Simulation summary

Calculations on Y3Au2In (space group #123) with HSE06 yield an electronic density of states near the Fermi level (within about 0.4 eV) of 0.477 states/eV per atom.
Calculations on BaSr3Pd4Ag2 (space group #5) with vdW-DF-cx yield an electronic density of states near the Fermi level (within about 0.4 eV) of 0.388 states/eV per atom.
Calculations on LaYSc2Au4In4 (space group #12) with PBEsol yield an electronic density of states near the Fermi level (within about 0.4 eV) of 0.658 states/eV per atom, a G_Hill of 31.04 GPa, a Young's modulus E in the Hill approximation of 82.80 GPa, a Poisson's ratio (Voigt–Reuss–Hill average) of 0.334, a longitudinal sound velocity v_l (polycrystalline) of 3.539 km s⁻¹ and a transverse acoustic velocity v_T in polycrystalline form of 1.768 km s⁻¹.
With SCAN, we obtain for Nb3CoIr2Al6 (space group Cmmm) an electronic density of states near the Fermi level (within about 0.4 eV) of 0.334 states/eV per atom.
Calculations on NbW2Mo9 (space group Immm) (+1.5% biaxial strain in the (010) plane, other dimensions held) with HSE06 yield an electronic density of states near the Fermi level (within about 0.4 eV) of 0.434 states/eV per atom, an elastic strain energy of 13.91 meV/atom and an average of the two in-plane principal stresses (tension taken as positive) of 9.131 GPa.
With HSE06, we obtain for ZrNbSn (space group #139) an electronic density of states near the Fermi level (within about 0.4 eV) of 0.463 states/eV per atom.
With HSE06, we obtain for Ca3Fe2PbO9 (space group #164) an electronic density of states near the Fermi level (within about 0.4 eV) of 0.067 states/eV per atom, a spin polarization near the Fermi level of 49.92 % and a maximum spin magnetic moment on a single atom of 2.962 Bohr magnetons.
Calculations on CrFeCoGaC (space group #47) with HSE06 yield an electronic density of states near the Fermi level (within about 0.4 eV) of 0.333 states/eV per atom, a spin polarization near the Fermi level of -1.12 % and a maximum spin magnetic moment on a single atom of 2.633 Bohr magnetons.
With rSCAN, we obtain for NbPt3 (space group #194) an electronic density of states near the Fermi level (within about 0.4 eV) of 0.572 states/eV per atom.
Calculations on Hf4IrAu (space group #123) with PBEsol yield an electronic density of states near the Fermi level (within about 0.4 eV) of 0.591 states/eV per atom.
Calculations on BaSrBi10 (space group #12) ([010]–[100] shear strain: +6.75%) with HSE06 yield an electronic density of states near the Fermi level (within about 0.4 eV) of 0.446 states/eV per atom and a shear stress τ of 0.615 GPa.
With HSE06, we obtain for W3Zn2CdMg6 (space group Fmmm) an electronic density of states near the Fermi level (within about 0.4 eV) of 0.631 states/eV per atom.